Calculated properties

formula; space group; case; method; remark; formation energy [eV per atom]; lab value
LuNixRh1−xO3 (x = 0.25); P21/c, No. 14; random solid solution; r2SCAN+U; -; -2.51; -
As2S1.875O1.125; P21/c; random alloy; r2SCAN+rVV10; The cell didn't keep the structure that is given, since its atoms moved up to 1.7 Å from their sites and it was strained by 7%, so its values are those of a distorted form; -0.52; -
Ni5O4(AsO4)2; C2, No. 5; -; r2SCAN+U; -; -1.14; -
312 MAX phase Ti3GeC2; -; -; r²SCAN; -; -0.95; -
CaCoB; P4/nmm; -; r2SCAN+rVV10; -; -0.30; -
InxGa1−xSe (x = 0.896); R3m, No. 160; random solid solution; r2SCAN+rVV10; -; -0.65; -
GaNbO4; C2/m, No. 12; -; r²SCAN; -; -2.57; -
Ca3(BO3)2; R-3c; -; r²SCAN; -; -3.15; formation enthalpy = -3429.1 kJ/mol (298 K)
GeSb2Te4; R3m; -; r2SCAN+rVV10; -; -0.10; GeSb2Te4 (layered tetradymite-like, R-3m): formation enthalpy = -79.14 kJ/mol, or -0.1172 eV/atom (298 K, silver-saturated, extrapolated from 455-505 K, EMF of galvanic cells)
Sr2Cu0.75Pd0.25O3; Immm, No. 71; random solid solution; r²SCAN; -; -2.31; -
HfZr5N6; C2/m, No. 12; -; r²SCAN; -; -1.93; -
CuSnF6; P-1, No. 2; -; r²SCAN; -; -2.38; -
Al0.75Hf0.25B2; P6/mmm; random alloy; r²SCAN; -; -0.23; -
tetragonal LaVO4; I41/amd; -; r²SCAN; -; -3.29; -
Pd1−xAux (x = 0.746); Fm-3m, No. 225; random solid solution; r²SCAN; -; -0.07; -
YxIn1−xTaO4 (x = 0.25); P2/c, No. 13; random solid solution; r²SCAN; -; -2.85; -